formula & symmetry & case & functional & remark & static k value \\
\hline
AlBP$_{2}$ & No. 160 & +1.2% shear strain between [1-100] and [0001] & PBEsol & - & 11 \\
AgSrSCl & No. 129 & +2.4% uniaxial strain along [001] & PBEsol & doubtful & 32 \\